Computed values

* LiCaVO4 in P1: r²SCAN E$_f$ -2.87 eV atom⁻¹
* triclinic Al$_2$V$_3$Mo$_7$O$_{18}$ in P1, #1: r2SCAN+U E$_f$ -2.29 eV atom⁻¹